DFT results

HfTiCu (space group P4/nmm), (110) surface, 4.3 Å film / LDA / E_vac − E_F: 3.67 eV
(110)-oriented Al₂RhNb surface (space group No. 123), 10.4 Å film / PBEsol / E_vac − E_F: 4.48 eV
(100)-oriented Ga₂Ta₄C surface (space group No. 55), 10.8 Å film / r2SCAN+SOC / E_vac − E_F: 4.25 eV
(112̄0)-oriented YLaO₂ surface (space group No. 166), 13.4 Å film / rVV10 / E_vac − E_F: 2.63 eV